First-principles data

trigonal ordered Ba0.5Sr0.5Co2O4 (space group P-3, No. 147), under uniaxial strain of +1.5% in the [0001] direction | r2SCAN | highest spin moment of any atom 2.549 μ_B